Simulation summary

formula & system & method & remark & net Rh growth per cycle (400 °C) [atoms/nm²] \\
\hline
thermal ALD of rhodium films on Rh(211) from Rh(CH$_{2}$CHCH$_{2}$)(CO)$_{2}$, with NH$_{3}$ as the second reactant & doses: 10 Pa for 2 s then 100 Pa for 10 s, with 5 s purges & a mean-field microkinetic model on rev-vdW-DF2 (worse than guessing on published processes) & this model missed its lab check; every site acts as a step edge in the model; the precursor already loosens a ligand as it lands; the model has no sink for the precursor's carbon, so any that stays limits growth; self-limited growth & 7.0 \\